Computed values

polar-face SiO2/4H-SiC structure with one C atom near the interface replaced by N, in 4H-SiC at a depth of 3.9 Å from its Si-face (0001) interface with SiO2 (no. 1), 4 Si in the site's first shell / r2SCAN (remark: one site in one model; one charge is only metastable; the same calculation in HSE06 missed its lab check) / transition level above valence band of 4H-SiC (+1/-1): 2.73 eV
C_i near the Al2O3/4H-SiC(0001) interface, 3.6 Å into the 4H-SiC from interface 2, the C face, (000-1), of 4H-SiC against Al2O3, bonded to 1 C + 3 Si at charge +2, bonded to 1 C + 3 Si at charge -2 / r2SCAN (remark: one site in one model; includes a wider rearrangement of the stack; not converged with the cell's size; the same calculation in HSE06 missed its lab check) / transition level above valence band of 4H-SiC (-1/-2): 2.01 eV